Calculated properties

Calculations on Mg$_{3}$Nb$_{6}$O$_{11}$ (space group P$\bar{3}$m1, No. 164) with an optimally tuned hybrid (PBE-based) yield a tuned fraction of short-range exact exchange of 12.9 % and a spread of the Wannier function used for tuning of 4.92 Å².
Calculations on CsLiZnTe2 (space group I-4m2) with an optimally tuned hybrid (PBE-based) yield a tuned fraction of short-range exact exchange of 34.6 % and a spread of the Wannier function used for tuning of 3.28 Å².
With an optimally tuned hybrid (PBE-based), we obtain for Rb$_{4}$HgSe$_{3}$ (space group Cc, No. 9) a tuned fraction of short-range exact exchange of 36.2 % and a spread of the Wannier function used for tuning of 2.87 Å².
Calculations on HfSnO4 (space group Cmmm) with an optimally tuned hybrid (PBE-based) yield a tuned fraction of short-range exact exchange of 26.0 % and a spread of the Wannier function used for tuning of 0.93 Å².
With an optimally tuned hybrid (PBE-based), we obtain for Ba$_{3}$ZnO$_{4}$ (space group R$\bar{3}$c, No. 167) a tuned fraction of short-range exact exchange of 22.9 % and a spread of the Wannier function used for tuning of 1.82 Å².
With an optimally tuned hybrid (PBE-based), we obtain for BeSnP2 (space group I-42d) a tuned fraction of short-range exact exchange of 21.6 % and a spread of the Wannier function used for tuning of 7.69 Å².
Calculations on tetragonal thallium indium diselenide with an optimally tuned hybrid (PBE-based) yield a tuned fraction of short-range exact exchange of 26.2 % and a spread of the Wannier function used for tuning of 3.31 Å².
Calculations on BaHgSe$_{2}$ (space group Pmc2$_{1}$, No. 26) with an optimally tuned hybrid (PBE-based) yield a tuned fraction of short-range exact exchange of 33.8 % and a spread of the Wannier function used for tuning of 2.92 Å².
Calculations on Li$_{2}$BaSnTe$_{4}$ (space group I$\bar{4}$2m, No. 121) with an optimally tuned hybrid (PBE-based) yield a tuned fraction of short-range exact exchange of 34.2 % and a spread of the Wannier function used for tuning of 3.46 Å².
With an optimally tuned hybrid (PBE-based), we obtain for Ba$_{2}$BiInS$_{5}$ (space group Cmc2$_{1}$, No. 36) a tuned fraction of short-range exact exchange of 24.4 % and a spread of the Wannier function used for tuning of 2.47 Å².
Calculations on Ag$_{2}$AlBS$_{4}$ (space group I$\bar{4}$, No. 82) with an optimally tuned hybrid (PBE-based) yield a tuned fraction of short-range exact exchange of 29.3 % and a spread of the Wannier function used for tuning of 2.17 Å².
Calculations on PbSn(BO$_{3}$)$_{2}$ (space group R$\bar{3}$, No. 148) with an optimally tuned hybrid (PBE-based) yield a tuned fraction of short-range exact exchange of 28.7 % and a spread of the Wannier function used for tuning of 0.92 Å².
Calculations on wurtzite ZnTe (space group P63mc) with an optimally tuned hybrid (PBE-based) yield a tuned fraction of short-range exact exchange of 32.5 % and a spread of the Wannier function used for tuning of 3.64 Å².
With an optimally tuned hybrid (PBE-based), we obtain for defect chalcopyrite ZnGa2S4 (space group I-4) a tuned fraction of short-range exact exchange of 29.2 % and a spread of the Wannier function used for tuning of 2.02 Å².
Calculations on Na2Sn4O9 (space group P-3c1) with an optimally tuned hybrid (PBE-based) yield a tuned fraction of short-range exact exchange of 26.8 % and a spread of the Wannier function used for tuning of 0.95 Å².
With an optimally tuned hybrid (PBE-based), we obtain for Sr$_{2}$(O$_{2}$)F$_{2}$ (space group C2/m, No. 12) a tuned fraction of short-range exact exchange of 38.3 % and a spread of the Wannier function used for tuning of 1.99 Å².